DFT results

compound; space group; functional; E_f [eV per atom]
Fe3Ni3B2; P21; DFT-r2SCAN; -0.2